Calculated properties

With DFT (LDA), we obtain for InAlAg2O4 (space group No. 12) an energy of mixing from AgAlO2 and AgInO2 in the R-3m structure of 50.26 meV/atom.